At the RPBE//r2SCAN+rVV10 level, the removal of one surface atom as Ru(g) on Ru(101̄0) + 1.1 H/nm² (adsorbed on the bare surface) (in-plane supercell area: 0.92 nm2) (remark: not checked against measurements; an upper bound; its electronic state is in doubt; r2SCAN+rVV10's magnetism here may be an artefact) shows a ΔE_removal at the most favorable site found, with any ligands drawn from the surface of 6.98 eV. At the optB88-vdW//rev-vdW-DF2 level, the cleavage of (CH₃)₃CNH₂* into CH₃C(CH₂)(CH₃)NH₂* and H* on the (111) face of rhodium predosed with 2.5 Me-amd per square nanometre (1.57 nm² cell, Me-amd: N,N'-dimethylacetamidinate) (remark: the same calculation in rev-vdW-DF2 missed its lab check on clean surfaces' barriers) shows an energy barrier for the surface reaction from the adsorbed initial state of 0.84 eV. At the rev-vdW-DF2 level, cyclo[CH(SiI₃)CHCHCHCH] on Mo/Si-terminated (110)-oriented tetragonal MoSi₂ (remark: this method missed its lab check on binding energies; some starts fell apart, so it may be short-lived) shows a harmonic ΔG_ads at 200 °C, 10 Pa of -1.55 eV, a harmonic ΔG_ads at 300 °C, 10 Pa of -1.26 eV and a harmonic ΔG_ads at 400 °C, 10 Pa of -0.97 eV. At the optB86b-vdW level, a 0°-aligned (parallel) bilayer of CdI₂ on its sliding path from AbC–AbC to AbC–BcA stacking (bottom-up stacking notation, uppercase anions) (remark: not checked against measurements; sensitive to the choice of valence shells) shows an AbC AbC-stacked interlayer binding energy of 15.69 meV/Å^2, a sliding barrier out of AbC AbC stacking of 19.20 meV per unit cell, an areal energy barrier to sliding, leaving the AbC AbC stacking configuration of 1.239 meV/Å^2, a barrier to interlayer sliding from the AbC BcA stacking order of 15.01 meV per unit cell and a τ_max for interlayer sliding out of AbC AbC stacking of 239 MPa. At the optB88-vdW on rev-vdW-DF2 geometries level, an ordered monolayer of the amine C6H7N (R-NH2 → RNH2*, R = phenyl) on clean RuO₂(110) surface (coverage 3.4 molecules nm⁻², 2 per surface cell) (remark: not checked against measurements; r2SCAN+rVV10's magnetism here may be an artefact; noisy by about 0.05 eV) shows a bare-substrate work function of 5.76 eV. According to DD-RSH-CAM, a Rh atom occupying a Ta lattice site in ferroelectric lithium tantalate in R3c, No. 161 has a Rh–O nearest-neighbour bond length for charge +3 of 1.86 angstrom, a Rh dopant offset from the lattice site at q = +3 of 0.19 angstrom, a Rh–O nearest-neighbour bond length for charge +2 of 1.86 angstrom, a Rh dopant offset from the lattice site at q = +2 of 0.20 angstrom, a Rh–O nearest-neighbour bond length for charge +1 of 1.93 angstrom and a Rh dopant offset from the lattice site at q = +1 of 0.14 angstrom. According to DD-r2SCAN, the vacancy-vacancy pair (v_O–v_O) in monoclinic hafnium oxide (O sites with 4 Hf ligands, mean bond length 2.20 Å, and 3 Hf ligands, mean bond length 2.08 Å, net spin moment 1 μB when the charge is +1 and 0 μB when it is 0) (remark: such barriers missed their lab check, and real ones can be far lower) has a classical electron capture barrier at charge +1 from the configuration coordinate diagram of 0.48 eV and an electron capture barrier from Marcus theory (initial charge state +1) of 0.40 eV. At the optB88-vdW//rev-vdW-DF2 level, Ir(acac)3* → Ir(acac)2* + acac* on Al-precovered Ir(211) (4.4 Al/nm²) (1.82 nm² cell, acac: acetylacetonate) (remark: the same calculation in rev-vdW-DF2 missed its lab check on clean surfaces' barriers; DFT didn't follow the whole path; the clean surface's value is doubtful) shows a transition-state energy relative to that on the clean surface, both referenced to the gas phase of -0.04 eV. According to RPBE//r2SCAN+rVV10, the ligand transfer F* + AlCl2(CH3) → Cl* + AlFCl(CH3), which hands Cl to a top Sn atom (originally bonded to 6 F) on SnF4(001) (1.65 nm² cell) (remark: r2SCAN+rVV10 missed its lab check on barriers; a higher saddle may lie on the way) has an activation barrier relative to the adsorbed state of 0.62 eV, an energy of the TS referenced to the separated reactants of -0.19 eV, an energy barrier of the back reaction from the adsorbed products of 0.39 eV and an overall barrier including desorption (largest rise from any state to a later one) of 0.62 eV. According to r2SCAN ΔSCF on HSE06 geometries, a Zn atom (bonded to 4 O at 1.94 to 2.05 Å; 2.9 Å from the defect's centre; 0.3 Å into the amorphous InGaZnO4 from the interface) at C on O's site with added H (charge +7; 2.8 Å into the amorphous InGaZnO4 from the interface) in a stack of amorphous InGaZnO₄ with an amorphous Al₂O₃ overlayer (remark: atoms' shifts narrowly missed their lab check; one small model of the interface; includes a wider rearrangement of the stack; an unsure alignment; atoms move off their sites) has a Zn 2p CLS vs. mean BE inside defect-free a-InGaZnO₄ of 2.05 eV. According to RPBE//r2SCAN+rVV10, the reaction NH2(surface) + 1/2 Br2(g) → Br(surface) + 1/2 N2(g) + H2(g) on AlN(0001), with NH2 on three in four of the top Al atoms and NH3 on the rest, after replacing 9.0 NH2 per nm² by Br (1.00 nm² cell) (remark: not checked against measurements; a rebuilt layer, which a real surface needn't reach; the polar slab has an unscreened field) has an average reaction energy from zero to this coverage of -0.16 eV. According to HSE06 on r2SCAN+rVV10 geometries, a bilayer of H-WSTe (S-W-Te from the bottom) on H-WSTe (Te-W-S from the bottom) in AbA BaB stacking (sites lettered from the bottom, anions in capitals) (remark: not checked against measurements) has a zone-center VBM energy with the top-side vacuum level set to zero of -3.968 eV, a share of the VBM partial charge density in layer 1 from the bottom of 50 %, a share of the VBM partial charge density in layer 2 from the bottom of 50 %, a conduction band edge at a fraction 0.56 of the path from Γ to K with respect to the vacuum level above the slab of -2.930 eV, a fraction of the CBM state localized on layer 1 from the bottom of 50 % and a fraction of the CBM state localized on layer 2 from the bottom of 50 %.